DFT results

At the DFT (r2SCAN) level, cubic Gd1 Li1 Pd1 Sn1 (#216) shows a mean Li Bader volume of 3.6 Å³, a mean Gd Bader volume of 18.5 Å³, a mean Pd Bader volume of 24.6 Å³ and a mean Sn Bader volume of 30.2 Å³.

At the DFT (r2SCAN) level, rhombohedral Cu8 In3 Sn1 (#160) shows a mean Cu Bader volume of 13.1 Å³, a mean In Bader volume of 17.7 Å³ and a mean Sn Bader volume of 19.8 Å³.